Formula; Space group; Case; Theory; Remark; Result
gaseous HCl; -; name: hydrogen chloride; PBE0-D3(BJ)//ωB97X-D3(BJ); "not checked against measurements; the ion is at best metastable"; "adiabatic electron affinity EA_ad (anion fragments into a weakly bound complex) -0.53 eV; VDE of the anion (dissociated into weakly bound fragments) 2.29 eV"
otherwise H-covered Si(111); -; reaction CH3* + H* → CH4(g) (recombinative desorption) at two neighbouring top atoms (Si-CH3 and Si-H), 1.15 nm² cell; transition-state theory on RPBE//r2SCAN+rVV10; "r2SCAN+rVV10 missed its lab check on barriers; a state with two lone dangling bonds may have a lower, spin-polarized form"; "log₁₀(k/s⁻¹) for barrier crossing at 400 °C -8.6; log₁₀(k/s⁻¹) for barrier crossing at 600 °C -3.6; log₁₀(k/s⁻¹) for barrier crossing at 800 °C -0.4; log₁₀(k/s⁻¹) for barrier crossing at 1000 °C 1.7"
Hf–O bond cleavage in Hf(OH)2F-OHf(OH)3 (a cluster model of HfO2) by OH⁻ in aqueous solution; -; 3 additional explicit water molecules, 1 M etchant, hydrolysis; r2SCAN-D4/SMD//B3LYP-D4; "this method missed its lab check; the metal has fewer neighbors than in many solids, so may react far more easily than its film; the metal may hold too few waters; ωB97M-V's barriers on metals are below measured ones; forms with a further bridge, which can be much lower, were left out"; "activation free energy at 25 °C (largest rise from the reactants or any earlier minimum) 51.6 kJ/mol; log10 of the reaction rate per bond in 1/s from the Eyring equation at 25 °C with 1 M etchant 3.7"
Ga-Ta co-doped m-ZrO2 (P21/c), 3.12 cat% Ga and 3.12 cat% Ta; -; σ = 0, single SQS configuration, Zr30GaTaO64; HSE06; not checked against measurements; "smallest pseudocubic lattice constant 5.137 Å; pseudocubic lattice parameter bpc, with apc ≤ bpc ≤ cpc 5.174 Å; maximum pseudocubic lattice parameter 5.325 Å"
α-Al2O3; -; Be(Al) defect, q = +3, Be displaced from the lattice site after relaxation; r2SCAN; -; off-center displacement of Be 0.77 Å
α-cristobalite SiO2(101) surface with 4.9 NH2/nm²; -; "band of the symmetric N-H stretch of weakly hydrogen-bonded NH2 bonded to Si (the lower in wavenumber of 2 such; 4 modes per cell), 1.6 nm² surface cell"; r2SCAN+rVV10; one of several forms of this termination; "average interatomic distance in the bonds that stretch 1.018 Å; Cartesian force constant of the bonded pair projected onto the bond axis 40.1 eV/Å²; dHB(H···N) 2.45 Å"
slab model of the orthorhombic Pca21 HfO2 (101) surface (free-standing, 8 cation layers); -; polar axis along c, under +3% biaxial strain, clean surfaces; HSE06 on r2SCAN+rVV10 geometries; "not checked against measurements; includes the effect of the field from its faces' net charge; it may have no barrier to the lower form; only metastable"; "slab excess energy over the equally strained bulk, divided by the combined area of both faces 1.705 J/m2; relative energy (unstrained monoclinic P21/c bulk taken as zero) 647.7 meV per cation"
CH3OH on F-precovered Ir(111) (11.6 F/nm²); -; supercell area of 1.03 nm²; rev-vdW-DF2; -; "shortest adsorbate-to-substrate O–Ir bond distance 2.08 Å; C–H bond length in the adsorbate 1.10 Å; C–O bond length in the adsorbate 1.45 Å; O–H bond length in the adsorbate 1.01 Å"
second intermediate in the aqueous cleavage of the Si-N bond of Si(SiH3)(NH2)2-NHSiH3 (a cluster model of silicon-rich nitride) by HF2⁻; -; "3 further explicit waters, etchant at 1 mol/L, associative path; at this point: adduct"; B3LYP-D4/C-PCM; -; interatomic distance r(Si-N) for the bond to the departing group 1.848 Å
amorphous gallium-zinc oxide (1:5 Ga:Zn); -; "O atom (bonded to 5 Zn; 3.81 Å from the defect) at an O vacancy (charge +2; the missing O was bonded to 1 Ga and 2 Zn; nearest metals Zn at 2.0 Å, Ga at 2.0 Å, Zn at 2.5 Å, Zn at 3.2 Å and Ga at 3.2 Å)"; r2SCAN; "such values missed their lab check; a learned potential made the glass"; "¹⁷O quadrupole coupling constant (C_Q) -1.03 MHz; asymmetry parameter of the nuclear quadrupole interaction 0.87"
first transition state in the aqueous cleavage of the Si-N bond of Si(OSiH3)(NH2)2-NHSiH3 (a cluster model of silicon oxynitride) by OH⁻; -; "3 further explicit waters, etchant at 1 mol/L, associative path; at this point: Si-O forms"; B3LYP-D4/C-PCM; -; "interatomic distance r(Si-N) for the bond to the departing group 1.723 Å; abs(ν_imag) 92 1/cm; forming Si–O bond distance 2.727 Å; ∠(forming bond, bond to LG) 78 deg"
bare Mo(110); -; "surface Mo atom (bonded to 10 Mo, and to Si of the adsorbate; 0.1 Å above the adsorbate-free surface's top heavy atom) beside the adsorbed product of the step SiH2Cl2 → SiH2Cl* + Cl*, coverage 0.89 per nm²"; RPBE ΔSCF on r2SCAN+rVV10 geometries; "its lab check passed, but had no case like this; the product may have lower forms"; "Mo 3d5/2 BE (vs. EF, one-point calibration to experiment) 227.65 eV; EB(Mo 3d5/2) − EB(substrate Mo 3d5/2) -0.25 eV"
rutile ZnF2; -; -; rev-vdW-DF2; not checked against measurements; enthalpy of formation at 298 K from solid Zn and F2 gas at 1 bar (harmonic approximation) -2.385 eV per atom
gas-phase reaction Al(OEt)3 + H2O → Al(OH)(OEt)2 + EtOH; -; -; ωB97M(2)//PBE0-D3(BJ); "not checked against measurements; the saddle lies below the separated products; the reactants first form a complex; the barrier from the reactants' complex may be much higher"; one-step enthalpic barrier at 298 K, measured from the isolated reactants -60.6 kJ/mol
intermetallic CuAl2; I4/mcm; Cr solute, Δμi ≤ 0 and vacancy E_f ≥ 0 as the only bounds on the rich limits, no limits from other compounds; RPBE on r2SCAN geometries; "the same calculation in r2SCAN missed its lab check; this route is in doubt"; "activation energy for Al-vacancy-mediated diffusion at equilibrium under Cu-rich conditions, referenced to the most stable site 1.65 eV; equilibrium activation energy Q for diffusion via Al vacancies in the Al-rich limit, measured from its lowest-energy site 2.22 eV"
an O vacancy in amorphous In-Ga-Zn oxide (In:Ga:Zn = 1:1:4); -; mean over samples; HISS + transition-state theory with r2SCAN prefactors; "a learned potential made the glass; not checked against measurements"; activation energy Ea for diffusion of the defect with charge +2 between 100 and 400 °C 1.78 eV
fluorine substituting for oxygen in amorphous InGaZnO4 generated with a cooling rate of 270 K/ps; -; nearest neighbors of the original O atom: Ga (1.88 Å), In (2.18 Å), Ga (2.22 Å), In (2.30 Å); HSE06; "a learned potential made the glass; not checked against measurements; one site in one model; may include the glass's own relaxation; includes a lasting rearrangement of the glass"; transition level (+/−) below Ec -0.35 eV
rhombohedral Sb2Te3; -; Ta(i) defect; r2SCAN+rVV10 with HSE06 band edges; "an unsure finite-size correction; a lower state may be missing; spin-orbit coupling matters here, and is left out; less sure for a partly filled d or f shell; a charge may not be stable; this method missed its lab check"; "triple donor level (3+/2+) above Ev 0.19 eV; triple donor level (3+/2+) below Ec 0.24 eV; double donor level (2+/+) above Ev 0.28 eV; double donor level (2+/+) below Ec 0.15 eV; donor level (+/0) above Ev 0.29 eV; donor level (+/0) below Ec 0.15 eV"
aqueous reaction of the OH⁻ ion with SiF3-OB(OH)2 (a model cluster for borosilicate glass) that breaks the Si–O bond; -; with 3 extra explicit water molecules and 1 M etchant, via an associative route; ωB97M-V/SMD//B3LYP-D4; this method missed its lab check; "ΔE‡_elec(gas) contribution to ΔG‡ (25 °C) 139.8 kJ/mol; continuum solvation correction ΔΔG_solv to the free-energy barrier at 25 °C -76.0 kJ/mol; vibrational zero-point term in the activation Gibbs energy at T = 25 °C -9.5 kJ/mol; ΔH_therm contribution to ΔG‡(25 °C) -7.5 kJ/mol; entropy correction (-TΔS) to the Gibbs activation energy at 25 °C 17.3 kJ/mol"
GaN (gallium nitride); P63mc; B4 structure, fully relaxed (pure) shear in the (0001)[1-100] system; r2SCAN; -; "strain normal to the shear plane at 35.9% shear strain 0.9 %; strain normal to the shear plane at 36.8% shear strain 1.0 %"
Pt2Si (platinum silicide); I4/mmm; after r2SCAN structural relaxation; r2SCAN; -; mean Fermi velocity vF 12.2 ×10⁵ m/s
gas-phase dissociative ionization e⁻ + PCl2(OSiMe3) → PCl2⁺ + OSiMe3 + 2 e⁻; -; -; r2SCAN-D4//ωB97X-D3(BJ); not checked against measurements; thermodynamic threshold energy at 0 K 12.84 eV
*CH3CH2CH3 → *CH3CH2CH2 + *H on Al3Ti(110) (Al-terminated); -; -; RPBE//rev-vdW-DF2; not checked against measurements; ΔE of reaction with adsorbates at infinite separation 0.83 eV
S vacancy in the near-interface region of amorphous HfO2 on a single MoS2 layer; -; 1.5 Å into the monolayer MoS2 from interface 1, total charge +1, reaction: H in the S vacancy → the vacancy + H on a nearby anion; r2SCAN+rVV10; "one path at one site in one model; the products have a lower arrangement; not checked against measurements"; "back-reaction barrier, Eb,rev 2.63 eV; energy of reaction (final minus initial state) -1.12 eV"
LaIr3B2 (lanthanum iridium boride); P6/mmm; after r2SCAN structural relaxation; HSE06; -; "ρ₀λ product along a (constant mean free path approximation) 27.0 ×10⁻¹⁶ Ω m²; c-axis ρ₀λ figure of merit in the constant-mean-free-path approximation 16.6 ×10⁻¹⁶ Ω m²; ρλ (constant λ, from direction-averaged σ) 22.3 ×10⁻¹⁶ Ω m²"
polar orthorhombic Hf0.5Zr0.5O2 (space group Pca2_1) with 12.5% of the cations replaced by Sc and 12.5% by Nb; -; fully relaxed at zero stress, one Hf12Zr12Sc4Nb4O64 special quasirandom structure, uniform switching path that exchanges the polar and spacer layers; PBEsol; "the same calculation in r2SCAN+rVV10 missed its lab check; another path to the same state is lower; real films switch at far lower fields"; "forward-switching intrinsic Ec, from the steepest gradient of the energy–polarization path 13.1 MV/cm; intrinsic coercive field from the maximum slope of the switching path, backward 13.5 MV/cm"
the reaction SiBr3Cl* → SiBr2Cl* + Br* on Si-terminated Mo3Si(110); -; -; optB88-vdW//rev-vdW-DF2; not checked against measurements; ΔE of reaction with adsorbates at infinite separation -1.53 eV
4H-SiC; -; F(C)-N(i), 4H polytype, charge +1, spin 1/2, on the hexagonal site of C, about Cs symmetry, nucleus: Si with 3 C at 1.85 to 1.89 Å and 1 N at 1.86 Å, 1.86 Å from the atom with the most spin, mean of 2 alike; HSE06; a lower, rearranged state exists; "spin density integrated over the atom's Voronoi cell -0.004 electrons; local p-channel spin population (PAW-sphere projection) -0.006 electrons; integrated d spin density inside the atomic PAW sphere 0.002 electrons"
CH3NH2 adsorbed on Al-terminated RuAl(100); -; -; detailed balance with unit sticking on RPBE//rev-vdW-DF2; "the same calculation in rev-vdW-DF2 missed its lab check on binding energies; the program warned about an electronic state"; "common logarithm of the desorption rate coefficient k_des in s⁻¹ at 200 °C 10.9; common logarithm of the desorption rate coefficient k_des in s⁻¹ at 300 °C 11.8; common logarithm of the desorption rate coefficient k_des in s⁻¹ at 400 °C 12.5"
CH3NC(CH3)NCH2 on Ru(10-15); -; -; r2SCAN+rVV10//rev-vdW-DF2; the same calculation in rev-vdW-DF2 missed its lab check; "energy of adsorption (negative = exothermic) -4.12 eV; ΔEf (vs. CH4(g), NH3(g), H2(g)) 2.80 eV"
gas-phase reaction Be(OiPr)2 → BeH(OiPr) + Me2CO; -; -; CCSD(T)//PBE0-D3(BJ); "not checked against measurements; the saddle lies below the separated products"; HTS − H_reactants at 298 K, single step 168.6 kJ/mol
noncentrosymmetric orthorhombic Pca2₁ polymorph of Hf0.5Zr0.5O2; -; (011)-oriented film at 0% biaxial strain, single Hf16Zr16O64 special quasirandom structure; PBEsol; not checked against measurements; "a-axis length 5.242 Å; lattice constant b 5.034 Å; lattice parameter c 5.056 Å"